First-principles data

DFT (LDA) run on CdAg4Ge2S7 (No. 9), Pb_Ge (site 2 of 2), site fraction 1/4 (remark: doubtful: it includes the strain energy of another functional's geometry) finished: substitution energy = 1.0 eV
r2SCAN+SOC run on VTi3C2N2 (No. 123), W_V, site fraction 1/4 finished: substitution energy = 1.3 eV
hybrid DFT (HSE06) run on CuRa2PoO6 (No. 225), Se_Po, site fraction 1/4 (remark: doubtful: it includes the strain energy of another functional's geometry) finished: substitution energy = -0.5 eV
DFT-PBEsol run on ZrTaCoSi2 (I-4m2), Pt substituting for Co, 1 in 5 finished: substitution energy = -0.3 eV
hybrid DFT (HSE06) run on YRuRh2C (Cmmm), Ag substituting for Rh, 1 in 12 (remark: doubtful: it includes the strain energy of another functional's geometry) finished: substitution energy = 1.7 eV
DFT (r2SCAN) run on WUB4 (No. 65), Sr_U, site fraction 1/4 (remark: doubtful) finished: substitution energy = 2.0 eV
SCAN+rVV10 run on antiperovskite SnCa3O, Se_O, site fraction 1/7 (remark: doubtful: it includes the strain energy of another functional's geometry) finished: substitution energy = 4.1 eV
DFT-PBEsol run on cubic CaSiO3 perovskite (No. 221), W_Ca, site fraction 1/8 finished: substitution energy = 11.7 eV
DFT-PBEsol run on body-centered cubic Au, Be_Au, site fraction 1/32 finished: substitution energy = 0.1 eV
hybrid DFT (HSE06) run on Ti2LaKO6 (No. 12), S_O (4-fold site), site fraction 1/18 finished: substitution energy = 2.8 eV
SOGGA run on MAX-phase GaTi2C, Bi_Ti, site fraction 1/16 finished: substitution energy = 5.1 eV
DFT (r2SCAN) run on CoTiSi (No. 189), Cd_Ti, site fraction 1/9 finished: substitution energy = 3.1 eV
DFT-PBEsol run on Sn6Fe6Ti (No. 191), In_Sn (site 1 of 3), site fraction 1/18 (remark: not the ground state) finished: substitution energy = 0.3 eV
r2SCAN+SOC run on Cu4La2Ge3As (No. 99), Bi_Ge (site 1 of 3), site fraction 1/9 (remark: doubtful: it includes the strain energy of another functional's geometry) finished: substitution energy = 1.0 eV
BLYP run on Ga3IrY2 (No. 194), Si_Ga, site fraction 1/18 (remark: doubtful: it includes the strain energy of another functional's geometry) finished: substitution energy = 0.4 eV
DFT (LDA) run on TaPt3Se8 (P-3m1), Cl substituting for Se (site 2 of 4), 1 in 24 (remark: doubtful: it includes the strain energy of another functional's geometry) finished: substitution energy = 0.1 eV
DFT-PBEsol run on AlZnCuPd (No. 99), Ga_Zn, site fraction 1/8 finished: substitution energy = 0.0 eV
DFT-PBEsol run on η-Cu3Ti3O, S_O, site fraction 1/4 finished: substitution energy = 3.2 eV
r2SCAN+rVV10 run on Ni2HfSi2 (No. 139), Ge_Ni, site fraction 1/10 finished: substitution energy = 2.4 eV
PET-OMat-S (machine-learned potential) run on wurtz-stannite CdAg2SiS4, Sb_Si, site fraction 1/4 finished: substitution energy = 2.3 eV
DFT-PBEsol run on δ′-Ti2N, Ge_Ti, site fraction 1/20 finished: substitution energy = 3.6 eV
DFT (r2SCAN) run on Ti5Ta3C4 (Cm), N substituting for C (next to 2 Ta and 4 Ti), 1 in 8 finished: substitution energy = -1.5 eV
DFT (r2SCAN) run on Y4SiSb2 (No. 122), Bi_Sb, site fraction 1/8 finished: substitution energy = 0.6 eV
vdW-DF2 run on Ag2Cu (P3m1), In substituting for Ag (site 6 of 6), 1 in 24 (remark: doubtful: it includes the strain energy of another functional's geometry) finished: substitution energy = 0.3 eV